Calculated properties

| compound | symmetry | system | functional | (ρλ)_ab [10⁻¹⁶ Ω m²] | product of resistivity and electron mean free path along the c direction [10⁻¹⁶ Ω m²] |
|---|---|---|---|---|---|
| YNbP₂ | R3̄m | on the lattice of YHfP2 | r2SCAN meta-GGA | 18.41 | 27.72 |